Calculated properties

According to DFT-PBEsol, a neutral In-on-Li antisite in LiCuIn2Te4 in I-4 (under +2% of biaxial strain in the (001) plane, 32-atom cell) has a mean outward NN displacement Δr around the defect of 0.171 angstrom and a maximum host-atom displacement of 0.172 angstrom.